DFT results

ordered In0.1Ga0.5Al0.4P0.6Sb0.4 (Cm) | PET-OMat-S (machine-learned potential) | bulk modulus: 59 GPa
LiYS2 (I41/amd) | r2SCAN | bulk modulus: 58 GPa